DFT results

When Hf_Ti in AlWTi2 in Fm-3m (site fraction 1/16) is calculated with HSE06, the substitution energy is 0.4 eV. We ran PBEsol on Si_Bi in BiLi6KO6 in R-3m (site fraction 1/4) (remark: doubtful: two programs disagree under PBEsol) and found that its substitution energy is -2.6 eV. When P substituting for Te (site 2 of 2) in Zn5STe4 in Cm (1 in 12) is calculated with r2SCAN+rVV10 (remark: doubtful), the substitution energy is 1.1 eV. We ran PET-MAD-S 1.6 (machine-learned potential) on P_N (next to 4 Ti and 2 W) in W2Ti2N3 in I4/mmm (site fraction 1/15) and found that its substitution energy is 4.3 eV. When Si_P (site 1 of 5) in AlGa5P5As in P3m1 (site fraction 1/15) is calculated with LDA (remark: doubtful: it includes the strain energy of another functional's geometry), the substitution energy is 1.6 eV. When Ga_Al in Al2Ag5 in P-1 (site fraction 1/8) is calculated with HSE06, the substitution energy is 0.1 eV. When Ga_Sn in SnZnCa in F-43m (site fraction 1/8) is calculated with r²SCAN, the substitution energy is 0.7 eV. When Mg_Ag in AgIrMo5Ti in Pmm2 (site fraction 1/4) is calculated with PBEsol, the substitution energy is -0.3 eV. When Rh_In in delafossite copper indium oxide in R-3m (site fraction 1/7) is calculated with PBEsol, the substitution energy is 2.0 eV. When Ti_Ta (site 1 of 2) in RhTa in Pmma (site fraction 1/12) is calculated with r2SCAN+SOC (remark: doubtful: it includes the strain energy of another functional's geometry), the substitution energy is -0.5 eV. When Ta_Nb in Mo3Nb2Ti in P4/mmm (site fraction 1/8) is calculated with HSE06 (remark: doubtful: it includes the strain energy of another functional's geometry), the substitution energy is -0.1 eV. We ran r2SCAN+SOC on vanadium on the Al site in AlCo2Si2 in P-3m1 (site fraction 1/6) (remark: doubtful: it includes the strain energy of another functional's geometry) and found that its substitution energy is 0.6 eV. When Sn_Al in AlIn6N7 in R3m (site fraction 1/4) is calculated with GAM (remark: doubtful: it includes the strain energy of another functional's geometry), the substitution energy is 0.9 eV. When Bi_Ti in AlTi2N in P6_3/mmc (site fraction 1/16) is calculated with r2SCAN+SOC (remark: doubtful: it includes the strain energy of another functional's geometry), the substitution energy is 5.6 eV. When Be_Al in nickel(II) aluminate (NiAl2O4) in I4_1/amd (site fraction 1/8) is calculated with TM (remark: doubtful: it includes the strain energy of another functional's geometry), the substitution energy is 2.4 eV. We ran PBEsol on Ag_Au (3-fold site) in Al2Au4Sr3 in C2/m (site fraction 1/12) and found that its substitution energy is 0.9 eV. We ran PET-MAD-S 1.6 (machine-learned potential) on In_Zn (site 2 of 2) in ZnMgO2 in C222 (site fraction 1/12) and found that its substitution energy is 0.4 eV. When Pb_Ga in GaLiK2As2 in Cmce (site fraction 1/4) is calculated with r²SCAN, the substitution energy is 1.4 eV. When Si_Ge in SnCdGeO4 in Pmc2_1 (site fraction 1/4) is calculated with r²SCAN (remark: doubtful: it includes the strain energy of another functional's geometry), the substitution energy is -1.0 eV. When N_S (site 2 of 2) in Al2S2ClBr in Cm (site fraction 1/12) is calculated with r2SCAN+D3(BJ) (remark: doubtful), the substitution energy is 2.4 eV. When F_O (5-fold site) in ZnSr2TeO6 in C2/m (site fraction 1/24) is calculated with PBEsol, the substitution energy is -0.4 eV. We ran HSE06 on Zn substituting for Al in TiCu2Al in Fm-3m (1 in 8) and found that its substitution energy is 0.5 eV. We ran LDA on Ag_Ti in MAX-phase GaTi2N (site fraction 1/16) (remark: doubtful: it includes the strain energy of another functional's geometry) and found that its substitution energy is 3.7 eV. We ran PET-OMat-S (machine-learned potential) on Se_Sb (6-fold site) in indium monoantimonide-IV in Cmcm (site fraction 1/12) and found that its substitution energy is -0.9 eV. When Na substituting for Mg (site 3 of 3) in Mg5P8 in C2/m (1 in 20) is calculated with r²SCAN, the substitution energy is 1.3 eV. When W substituting for Sc in ScHCl in R-3m (1 in 8) is calculated with r2SCAN+D3(BJ), the substitution energy is 5.8 eV. We ran HSE06 on Pd substituting for Pt (12-fold site) in SrPt3P in C2/m (1 in 18) (remark: doubtful: it includes the strain energy of another functional's geometry) and found that its substitution energy is -0.1 eV. When S_O in cubic antiperovskite SnSr3O (site fraction 1/7) is calculated with PBEsol, the substitution energy is 2.5 eV. We ran N12 on P_Se (4-fold site) in Cd3PbSe2Te2 in Cm (site fraction 1/8) (remark: doubtful: it includes the strain energy of another functional's geometry) and found that its substitution energy is 1.5 eV. We ran r2SCAN+SOC on I_Te (site 1 of 4) in Hf3S2Te4 in P3m1 (site fraction 1/16) (remark: doubtful: it includes the strain energy of another functional's geometry) and found that its substitution energy is -0.1 eV. We ran PET-OMAD-S (machine-learned potential) on Sb substituting for Ge in Ti5Ge3 in P-31m (1 in 18) and found that its substitution energy is 0.7 eV. We ran r²SCAN on W substituting for Nb (next to 2 Cu and 12 Nb) in Nb3Cu2 in I4/mmm (1 in 15) and found that its substitution energy is -0.1 eV.